First-principles data

compound	symmetry	functional	total magnetic moment per atom [μ_B/atom]
Co₂NiGa₂	I4/mmm, no. 139	r2SCAN+rVV10	0.63
Y₂Co₃Ru	R-3m, no. 166	r²SCAN	0.74
Mo₃GeAs₄	P-4n2, no. 118	r2SCAN+rVV10	0.00
Ga₂SiO₃	Pnma, no. 62	r²SCAN	0.00